Computed values

Q: What does hybrid DFT (HSE06) give for tetragonal Rh4PtAl5(110) (space group P4/mmm) (4.2 Å film)?
A: The work function is 4.83 eV.

Q: What does HSE06+D3 give for an ultrathin sheet of trigonal GaTeSiAs (space group P3m1) (4 layers)?
A: The mean distance to the nearest neighbour is 2.453 Å, the height between the outermost atoms is 29.71 Å and the mean spacing of the layers is 8.318 Å.